DFT results

| crystal | symmetry | method | incompressibility [GPa] |
|---|---|---|---|
| Al3Ga3As3SbP2 | P31m, No. 157 | PBEsol | 72 |